Calculated properties

Compound	Case	Theory	Remark	Segregation energy from an interstitial site in bulk Ir (negative if bound) (most stable site) [eV]
B at the Σ5 (001) twist grain boundary in fcc Ir	one solute atom per 0.74 nm²	r2SCAN meta-GGA	this method missed its lab check	-1.37